Computed values

Q: What does r²SCAN-D4//ωB97X-D3(BJ) give for the gas-phase ion-pair formation e⁻ + GaMe2(OiPr) → GaMe2⁺ + OiPr⁻ + e⁻ (remark: not checked against measurements)?
A: The thermochemical threshold E_th(0 K) is 8.27 eV.

Q: What does CCSD(T)//ωB97X-D3(BJ) give for gas-phase SiCl(NH2)⁺ production via e⁻ + SiCl(NH2)2 → SiCl(NH2)⁺ + NH2 + 2e⁻ (remark: not checked against measurements)?
A: The thermochemical threshold E_th(0 K) is 11.48 eV.

Q: What does ωB97M-V//ωB97X-D3(BJ) give for the gas-phase ion-pair formation e⁻ + Al(C5Me5)Me → Al(C5Me5)⁺ + CH3⁻ + e⁻ (remark: not checked against measurements)?
A: The thermochemical threshold E_th(0 K) is 8.09 eV.

Task: estimate the ωB97M-V//ωB97X-D3(BJ) result for the gas-phase dissociative electron attachment e⁻ + SbH(NHMe)2 → SbH(NHMe) + NHMe⁻ (remark: not checked against measurements).
Answer: thermochemical threshold E_th(0 K) 2.04 eV

Task: estimate the B2GP-PLYP-D3(BJ)//ωB97X-D3(BJ) result for the reaction SiOClBr(g) + e⁻ → SiOBr⁺(g) + Cl(g) + 2e⁻ (remark: not checked against measurements).
Answer: thermochemical threshold E_th(0 K) 13.19 eV

Q: What does CCSD(T)//ωB97X-D3(BJ) give for the gas-phase dissociative electron attachment e⁻ + SeCl(NMe2) → SeCl⁻ + NMe2 (remark: not checked against measurements)?
A: The thermochemical threshold E_th(0 K) is -0.04 eV.

Task: estimate the PBE0-D3(BJ)//ωB97X-D3(BJ) result for the gas-phase dissociative ionization e⁻ + GeH2Et2 → GeHEt2⁺ + H + 2 e⁻ (remark: not checked against measurements).
Answer: thermochemical threshold E_th(0 K) 10.00 eV

Task: estimate the CCSD(T)//ωB97X-D3(BJ) result for the gas-phase ion-pair formation e⁻ + InMeF → InMe⁺ + F⁻ + e⁻ (remark: not checked against measurements).
Answer: thermochemical threshold E_th(0 K) 7.69 eV

Q: What does PBE0-D3(BJ)//ωB97X-D3(BJ) give for the dissociative attachment process e + GeH3 → H⁻ + GeH2 in the gas phase (remark: not checked against measurements)?
A: The thermochemical threshold E_th(0 K) is 1.87 eV.

Task: estimate the ωB97M-V//ωB97X-D3(BJ) result for the gas-phase dissociative electron attachment e⁻ + Sn(CH2tBu)Cl3 → SnCl3⁻ + CH2tBu (remark: not checked against measurements).
Answer: thermochemical threshold E_th(0 K) -1.18 eV

Q: What does r²SCAN-D4//ωB97X-D3(BJ) give for the gas-phase ion-pair formation e⁻ + WOCl4(OH2) → WOCl3(OH2)⁺ + Cl⁻ + e⁻ (remark: not checked against measurements)?
A: The thermochemical threshold E_th(0 K) is 7.00 eV.

Task: estimate the PBE0-D3(BJ)//ωB97X-D3(BJ) result for the gas-phase dissociative ionization e⁻ + Mg(NH2) → Mg + NH2⁺ + 2 e⁻ (remark: not checked against measurements).
Answer: thermochemical threshold E_th(0 K) 13.01 eV

Task: estimate the CCSD(T)//ωB97X-D3(BJ) result for the gas-phase dissociative electron attachment e⁻ + CoCp(CO) → Co(CO)⁻ + Cp (remark: not checked against measurements; some of this molecule's thresholds have a large triples correction).
Answer: thermochemical threshold E_th(0 K) 3.22 eV

Q: What does r²SCAN-D4//ωB97X-D3(BJ) give for the gas-phase dissociative electron attachment e⁻ + AlMe3(PH3) → AlMe2(PH3)⁻ + CH3 (remark: not checked against measurements)?
A: The thermochemical threshold E_th(0 K) is 2.67 eV.

Task: estimate the B2GP-PLYP-D3(BJ)//ωB97X-D3(BJ) result for the gas-phase ion-pair formation e⁻ + ZrCl(OEt) → ZrCl⁺ + OEt⁻ + e⁻ (remark: not checked against measurements; a ground state's spin is unsure).
Answer: thermochemical threshold E_th(0 K) 10.25 eV

Task: estimate the r²SCAN-D4//ωB97X-D3(BJ) result for gas-phase negative ion formation via e⁻ + RuO3F → RuO2F⁻ + O (remark: not checked against measurements).
Answer: thermochemical threshold E_th(0 K) 1.10 eV

Task: estimate the r²SCAN-D4//ωB97X-D3(BJ) result for the gas-phase dissociative ionization e⁻ + MgCl(NHtBu) → MgCl⁺ + NHtBu + 2 e⁻ (remark: not checked against measurements).
Answer: thermochemical threshold E_th(0 K) 10.83 eV

Task: estimate the CCSD(T)//ωB97X-D3(BJ) result for the gas-phase dissociative ionization e⁻ + Te(iPr)2 → Te(iPr) + iPr⁺ + 2 e⁻ (remark: not checked against measurements; a structure keeps a stray imaginary mode).
Answer: thermochemical threshold E_th(0 K) 9.51 eV

Q: What does B2GP-PLYP-D3(BJ)//ωB97X-D3(BJ) give for the electron-induced heterolytic cleavage CFClBr → CFCl⁺ + Br⁻ in the gas phase (remark: not checked against measurements)?
A: The thermochemical threshold E_th(0 K) is 8.65 eV.

Q: What does CCSD(T)//ωB97X-D3(BJ) give for the electron-induced heterolytic cleavage IrH(CO)2 → Ir(CO)2⁺ + H⁻ in the gas phase (remark: not checked against measurements; a ground state's spin is unsure)?
A: The thermochemical threshold E_th(0 K) is 10.56 eV.

Q: What does ωB97M-V//ωB97X-D3(BJ) give for the gas-phase dissociative electron attachment e⁻ + AlH(NiPr2) → Al(NiPr2) + H⁻ (remark: not checked against measurements)?
A: The thermochemical threshold E_th(0 K) is 0.84 eV.

Q: What does r²SCAN-D4//ωB97X-D3(BJ) give for the gas-phase dissociative ionization e⁻ + 1-C4H8 → allyl + CH3⁺ + 2 e⁻ (parent molecule: 1-butene, allyl: allyl radical)?
A: The thermochemical threshold E_th(0 K) is 12.88 eV.

Task: estimate the ωB97M-V//ωB97X-D3(BJ) result for the gas-phase dissociative electron attachment e⁻ + Zr(SiMe3)Cl3 → Zr(SiMe3)Cl2⁻ + Cl (remark: not checked against measurements).
Answer: thermochemical threshold E_th(0 K) 3.65 eV

Q: What does B2GP-PLYP-D3(BJ)//ωB97X-D3(BJ) give for the electron-induced heterolytic cleavage InBrI → InBr⁺ + I⁻ in the gas phase (remark: not checked against measurements)?
A: The thermochemical threshold E_th(0 K) is 7.21 eV.